With r2SCAN meta-GGA, we obtain for Sn substituting for Ir in Mo3Ir [Pm-3n] (1 in 8) a density of states within about 0.4 eV of the Fermi level of 0.976 states/eV per atom.

Calculations on TiMo<sub>3</sub>N<sub>4</sub> [No. 194] with MS-PBEl yield a density of states within about 0.4 eV of the Fermi level of 0.444 states/eV per atom.

With r2SCAN meta-GGA, we obtain for a neutral aluminum-on-iron antisite defect in CaFe<sub>2</sub>Al<sub>3</sub> [No. 63] (24-site supercell) a density of states within about 0.4 eV of the Fermi level of 0.493 states/eV per atom, a spin polarisation near the Fermi level of -23.19 %, a net spin moment of the cell of 13.3 μB and a largest spin moment on one atom of 2.323 μB.

With r2SCAN+D3(BJ)-ATM+SOC, we obtain for Hf3Zr2C4N [R-3m] a density of states within about 0.4 eV of the Fermi level of 0.152 states/eV per atom.

Calculations on substitutional aluminum on the zinc site (9-fold site) in Pt<sub>2</sub>Zn<sub>3</sub>Ge<sub>2</sub> [No. 194] (1 in every 18 substituted) with DFT (PBEsol) yield a density of states within about 0.4 eV of the Fermi level of 0.278 states/eV per atom.

With DFT (PBEsol), we obtain for NiAs-type AlAs [P63/mmc] a density of states within about 0.4 eV of the Fermi level of 0.243 states/eV per atom.

Calculations on substitutional copper on the iridium site in Ti<sub>4</sub>IrAu [No. 123] (1 in every 4 substituted) with AM05 yield a density of states within about 0.4 eV of the Fermi level of 0.661 states/eV per atom.

With r2SCAN+D3(BJ)-ATM, we obtain for substitutional aluminum on the boron site in T2-phase Ta<sub>5</sub>B<sub>2</sub>Ge (Al doping level: 12.5%) a density of states within about 0.4 eV of the Fermi level of 0.330 states/eV per atom.

Calculations on In<sub>2</sub>GaTe<sub>3</sub> [No. 12] with DFT-LDA yield a density of states within about 0.4 eV of the Fermi level of 0.431 states/eV per atom.

Calculations on substitutional zirconium on the titanium site (site 2 of 2) in Ti<sub>4</sub>SnPN<sub>2</sub> [No. 187] (1 in every 16 substituted) with HSE06 hybrid DFT yield a density of states within about 0.4 eV of the Fermi level of 0.405 states/eV per atom.

With r2SCAN+rVV10, we obtain for a neutral silicon monovacancy in LaFe<sub>2</sub>Si [No. 160] (32-site supercell) a density of states within about 0.4 eV of the Fermi level of 0.722 states/eV per atom, a spin polarisation near the Fermi level of -26.89 % and a largest spin moment on one atom of 2.528 μB.

Calculations on P substituting for C in La6In2CO [Fm-3m] (1 in 4) with HSEsol yield a density of states within about 0.4 eV of the Fermi level of 0.396 states/eV per atom.